At the ωB97M-V//ωB97X-D3(BJ) level, the gas-phase ion-pair formation e⁻ + SiH3(OMe) → SiH2(OMe)⁺ + H⁻ + e⁻ (remark: not checked against measurements) shows a thermochemical threshold at 0 K of 10.07 eV.